1. Pb<sub>4</sub>SSe<sub>3</sub> (No. 44): vdW-DF3-opt1 calculated HOMO-LUMO energy gap ΔE<sub>HL</sub> 0.199 eV
2. InAl<sub>5</sub>Sb<sub>6</sub> (No. 6), selenium replacing antimony (site 6 of 6), substitution level 1/12: DFT (PBEsol) calculated HOMO-LUMO energy gap ΔE<sub>HL</sub> 0.000 eV
3. GeSi13 (C2), neutral Si vacancy (site 5 of 7), 56-atom cell: DFT (PBEsol) calculated HOMO-LUMO energy gap ΔE<sub>HL</sub> 0.000 eV
4. PbCdSn<sub>2</sub>Se<sub>4</sub> (No. 47): HSE06 hybrid DFT calculated HOMO-LUMO energy gap ΔE<sub>HL</sub> 0.000 eV
5. Hg<sub>2</sub>Zn<sub>3</sub>Se<sub>4</sub>Te (No. 160), neutral zinc-on-tellurium antisite, supercell of 40 atoms: DFT-LDA calculated HOMO-LUMO energy gap ΔE<sub>HL</sub> 0.000 eV
6. Li<sub>2</sub>MnBr<sub>4</sub> (No. 65), cadmium replacing lithium, substitution level 1/8: r2SCAN+rVV10 (remark: doubtful) calculated HOMO-LUMO energy gap ΔE<sub>HL</sub> 0.318 eV
7. RbAg<sub>2</sub>FeV<sub>2</sub>O<sub>8</sub> (No. 147), neutral vanadium-on-silver antisite, supercell of 42 atoms: DD-RSH-CAM (remark: not the ground state) calculated HOMO-LUMO energy gap ΔE<sub>HL</sub> 2.181 eV, total spin magnetic moment of the cell 15 μB, maximum local spin moment 4.410 μB
8. GaAl<sub>3</sub>As<sub>4</sub> (No. 8), germanium replacing gallium (site 1 of 2), substitution level 1/4: DFT (PBEsol) calculated HOMO-LUMO energy gap ΔE<sub>HL</sub> 0.000 eV
9. thortveitite-type scandium pyrogermanate, lithium replacing germanium, substitution level 1/6: HISS calculated HOMO-LUMO energy gap ΔE<sub>HL</sub> 3.790 eV, total spin magnetic moment of the cell 3 μB, maximum local spin moment 0.835 μB
10. RhFeNi2O6 (R3), Pb substituting for Rh, 1 in 4: DFT (PBEsol) (remark: doubtful: the cell isn't fully relaxed) calculated HOMO-LUMO energy gap ΔE<sub>HL</sub> 0.000 eV
11. BaCa<sub>3</sub>Pd (No. 107): TM calculated HOMO-LUMO energy gap ΔE<sub>HL</sub> 0.000 eV
12. InGaAsSb (No. 25), neutral arsenic self-interstitial, supercell of 24 atoms: DFT (PBEsol) calculated HOMO-LUMO energy gap ΔE<sub>HL</sub> 0.000 eV
13. NiSe<sub>2</sub>V<sub>2</sub>O<sub>10</sub> (No. 2), neutral nickel-on-selenium antisite, supercell of 30 atoms: DFT-LDA calculated HOMO-LUMO energy gap ΔE<sub>HL</sub> 0.000 eV
14. Sn<sub>2</sub>GeSi<sub>11</sub> (No. 8): OFR2 calculated HOMO-LUMO energy gap ΔE<sub>HL</sub> 0.149 eV
15. CsB3H3 (Fm-3m), Si substituting for B, 1 in 24: DFT (PBEsol) (remark: doubtful: the cell's symmetry or starting geometry may have kept it from a lower structure) calculated HOMO-LUMO energy gap ΔE<sub>HL</sub> 0.000 eV
16. zinc-blende mercuric selenide (No. 216), tin replacing selenium, Sn doping level: 12.5%: r2SCAN+D3(BJ) calculated HOMO-LUMO energy gap ΔE<sub>HL</sub> 0.000 eV
17. Cu<sub>2</sub>HgSiSe<sub>4</sub> (No. 31): DFT-LDA calculated HOMO-LUMO energy gap ΔE<sub>HL</sub> 0.128 eV
18. In<sub>7</sub>N<sub>2</sub>PAs<sub>4</sub> (No. 44), neutral phosphorus self-interstitial, supercell of 28 atoms: HSE06 hybrid DFT calculated HOMO-LUMO energy gap ΔE<sub>HL</sub> 0.099 eV, total spin magnetic moment of the cell 1 μB, maximum local spin moment 0.142 μB
19. columbite-type stannic oxide, silver replacing tin, substitution level 1/8: r2SCAN+D3(BJ)-ATM calculated HOMO-LUMO energy gap ΔE<sub>HL</sub> 0.410 eV
20. scandium oxyfluoride (No. 62), nitrogen replacing oxygen, substitution level 1/16: r2SCAN0 calculated HOMO-LUMO energy gap ΔE<sub>HL</sub> 4.062 eV, total spin magnetic moment of the cell 1 μB, maximum local spin moment 0.760 μB
21. Ge<sub>3</sub>Si (No. 160), indium replacing germanium (site 1 of 6), substitution level 1/24: optPBE-vdW calculated HOMO-LUMO energy gap ΔE<sub>HL</sub> 0.000 eV
22. stannite-type Cu2HgSnTe4, indium replacing copper, sublattice concentration 1/8: DFT (PBEsol) calculated HOMO-LUMO energy gap ΔE<sub>HL</sub> 0.000 eV
23. In<sub>2</sub>AlPAs<sub>2</sub> (No. 1), silicon replacing aluminum (next to 4 As), substitution level 1/4: TM calculated HOMO-LUMO energy gap ΔE<sub>HL</sub> 0.000 eV
24. ThTl<sub>2</sub>F<sub>6</sub> (No. 189), neutral thallium self-interstitial, supercell of 27 atoms: HSE06 hybrid DFT calculated HOMO-LUMO energy gap ΔE<sub>HL</sub> 0.000 eV